Task: estimate the r2SCAN result for a defect pair of substitutional Na on the Zn site and H in an interstitial position (Na_{Zn}–Hᵢ) in zinc blende ZnS (lowest-energy structure taken separately for each charge) (remark: the pair may not be bound; not checked against measurements).
Answer: relaxation volume (charge -2, Fermi level at the valence band top) 15.9 Å³, relaxation volume (charge -2, Fermi level at the conduction band bottom) -2.9 Å³, slope of the formation energy with tensile biaxial strain in the (001) plane (charge -2, Fermi level at the valence band top, minimum over orientations) -63 meV/%, slope of the formation energy with tensile biaxial strain in the (001) plane (charge -2, Fermi level at the valence band top, maximum over orientations) -62 meV/%, slope of the formation energy with tensile strain under uniaxial stress along [110] (charge -2, Fermi level at the valence band top, minimum over orientations) -40 meV/% and slope of the formation energy with tensile strain under uniaxial stress along [110] (charge -2, Fermi level at the valence band top, maximum over orientations) -25 meV/%

Q: What does r2SCAN give for a defect pair of substitutional S on the N site and a vacancy on the N sublattice (SN–VN) in gallium mononitride (lowest-energy structure taken separately for each charge) (remark: not checked against measurements)?
A: The relaxation volume (charge 0) is 11.0 Å³, the slope of the formation energy with tensile biaxial strain in the (001) plane (charge 0) is -129 meV/%, the slope of the formation energy with tensile strain under uniaxial stress along [100] (charge 0, minimum over orientations) is -89 meV/% and the slope of the formation energy with tensile strain under uniaxial stress along [100] (charge 0, maximum over orientations) is 47 meV/%.

Q: What does HSEsol give for a defect pair of substitutional Ca on the Ga site and substitutional Mg on the Ga site (CaGa–MgGa) in β-gallium sesquioxide (lowest-energy structure taken separately for each charge) (remark: not checked against measurements)?
A: The relaxation volume (charge 0) is 15.7 Å³, the slope of the formation energy with tensile biaxial strain in the (001) plane (charge 0) is -401 meV/% and the slope of the formation energy with tensile strain under uniaxial stress along [100] (charge 0) is -143 meV/%.

Task: estimate the HSE06 result for substitutional W on the Si site (WSi) in zinc blende SiGe (F4̄3m, #216) (ordered phase of the alloy, minimum-energy defect configuration at each q) (remark: the same atoms are lower as another defect; the spin is unsure; not checked against measurements).
Answer: relaxation volume (charge -1, Fermi level at the valence band top) 6.7 Å³, relaxation volume (charge -1, Fermi level at the conduction band bottom) 9.5 Å³, slope of the formation energy with tensile biaxial strain in the (001) plane (charge -1, Fermi level at the valence band top, minimum over orientations) -57 meV/%, slope of the formation energy with tensile biaxial strain in the (001) plane (charge -1, Fermi level at the valence band top, maximum over orientations) -23 meV/%, slope of the formation energy with tensile strain under uniaxial stress along [110] (charge -1, Fermi level at the valence band top, minimum over orientations) -27 meV/% and slope of the formation energy with tensile strain under uniaxial stress along [110] (charge -1, Fermi level at the valence band top, maximum over orientations) -11 meV/%

Task: estimate the HSE06 result for a defect pair of substitutional Zn on the In site and substitutional Zr on the In site (ZnIn–ZrIn) in bixbyite diindium trioxide (Ia3̄, #206) (lowest-energy structure taken separately for each charge) (remark: not checked against measurements).
Answer: relaxation volume (charge 0) -4.6 Å³, slope of the formation energy with tensile biaxial strain in the (001) plane (charge 0, minimum over orientations) 42 meV/%, slope of the formation energy with tensile biaxial strain in the (001) plane (charge 0, maximum over orientations) 61 meV/%, slope of the formation energy with tensile strain under uniaxial stress along [110] (charge 0, minimum over orientations) 13 meV/% and slope of the formation energy with tensile strain under uniaxial stress along [110] (charge 0, maximum over orientations) 29 meV/%

Task: estimate the r2SCAN result for a defect pair of substitutional Cl on the O site and substitutional Zr on the Al site (ClO–ZrAl) in sapphire (aluminum(III) oxide) (lowest-energy structure taken separately for each charge) (remark: the pair may not be bound; not checked against measurements).
Answer: relaxation volume (charge +2, Fermi level at the valence band top) 21.5 Å³, relaxation volume (charge +2, Fermi level at the conduction band bottom) 37.4 Å³, slope of the formation energy with tensile biaxial strain in the (001) plane (charge +2, Fermi level at the valence band top) -455 meV/%, slope of the formation energy with tensile strain under uniaxial stress along [100] (charge +2, Fermi level at the valence band top, minimum over orientations) -199 meV/% and slope of the formation energy with tensile strain under uniaxial stress along [100] (charge +2, Fermi level at the valence band top, maximum over orientations) -135 meV/%

Task: estimate the r2SCAN result for P migration by the interstitial mechanism in MoSi2 (I4/mmm) (on the way P takes a site of Si and pushes that atom out, at the highest saddle for diffusion along [001], P next to 2 Si and 4 Mo, host Si displaced off the lattice sites) (remark: rough, from a coarse k-mesh).
Answer: relaxation volume 24.1 Å³

Q: What does DD-r2SCAN give for Fe on Al's site in rhombohedral LaAlO3 (R-3c) (in its lowest form at each charge) (remark: rough, as the host's stress is far from linear; not checked against measurements)?
A: The relaxation volume (charge -1, Fermi level at the valence band top) is 10.9 Å³ and the relaxation volume (charge -1, Fermi level at the conduction band bottom) is 12.2 Å³.